Computed values

| Compound | Space group | System | Theory | Remark | Formation energy [eV atom⁻¹] |
|---|---|---|---|---|---|
| Al<sub>6</sub>Pb<sub>5</sub> | No. 167 | - | PBEsol | - | 0.32 |
| MgSc<sub>2</sub>Ru | No. 123 | - | RPA@r2SCAN | - | -0.39 |
| Sc<sub>4</sub>AuAg<sub>2</sub>Al | No. 166 | - | LDA | doubtful: it includes the strain energy of another functional's geometry | -0.49 |
| BaSrLa<sub>2</sub>N<sub>2</sub>O<sub>2</sub> | No. 160 | ordered R3m structure with 30% unlike-atom pairs | HSE06 | - | -1.98 |